crystal & system & method & remark & log10 θ_mol,eq (fractional, non-reactive) at 250 °C \\
\hline
amorphous SiO2 with 4.1 OH per 100 Å² of surface & bis(diethylamino)silane adsorbed, in-plane cell area 1.45 nm², pressure of the gas 10 Pa & transition-state theory on HSE06-D3(BJ)//r2SCAN+rVV10 & not checked against measurements; one patch of a glass that a learned potential made; the reference surface relaxed to a lower form; the slab has a lower form & -4.1 \\